Computed values

A two-dimensional (2D) nanosheet of ordered Sn0.5Ge0.5Se (uniaxial ε = -1% along the shortest lattice translation) was studied in HSE06 (remark: doubtful: the k-points may have missed a band edge, or a crossing of bands), where its calculated VBM–CBM gap equals 1.4 eV.